Simulation summary

Task: estimate the B3LYP-D4/C-PCM with 12 explicit outer waters result for Ag(C2O4)(OH)²⁻ (aq) (linear, singlet, ligand bound by 1 carboxyl O; ligand, in any protonation state: oxalate).
Answer: mean Ag–O_carboxyl distance 2.139 angstrom, mean Ag–OH bond distance 2.104 angstrom, number of hydrogen bonds donated to outer-sphere water molecules 0.00 and number of hydrogen bonds donated to the solute by outer-shell water molecules 9